a free-standing (001) slab of polar orthorhombic (Pca21) Hf0.5Zr0.5O2 with 6 cation layers (H2O coverage of 2 per 26 Å² on each side, polar axis along [001], Hf and Zr on alternating planes, faces identified by the as-cut polarization) was studied in one-shot HSE06 on r2SCAN+rVV10 orbitals and geometries (remark: not checked against measurements; the film left that phase as it relaxed, and what it became depends on the search; sensitive to the arrangement of H; the k-mesh can miss a band edge), where its ionization energy at the positive polar face equals 5.80 eV, its VBM depth below the vacuum level of the negative polar face equals 6.23 eV, its electron affinity of the positive polar surface equals 0.60 eV and its EA of the negatively polarized surface equals 1.03 eV.